DFT results

r²SCAN gives HfSc2Pt2Ag3 (space group Amm2) (under 5 GPa) a cell volume per atom of 18.1 A^3/atom.
r2SCANh gives BaCaV2O7 (space group C2) a cell volume per atom of 16.2 A^3/atom.
PET-OMat-S (machine-learned potential) gives Ta4NbV3Fe4 (space group P2/m) a cell volume per atom of 14.5 A^3/atom.
r2SCAN+D3(BJ) predicts that 1T-NbS2 (under 1 GPa) has a cell volume per atom of 18.8 A^3/atom.